DFT-r2SCAN run on ordered Mg₀.₂Cd₀.₄Hg₀.₄O (C2/m, monoclinic) finished: mean separation ⟨d⟩ between cadmium and its 6 closest neighbors = 2.367 angstrom, mean separation ⟨d⟩ between mercury and its 6 closest neighbors = 2.457 angstrom